First-principles data

crystal & space group & theory & theoretical band gap [eV] \\
\hline
BaPbS$_{2}$ & P4/mmm & DD-r²SCANH with spin-orbit coupling & 1.13 \\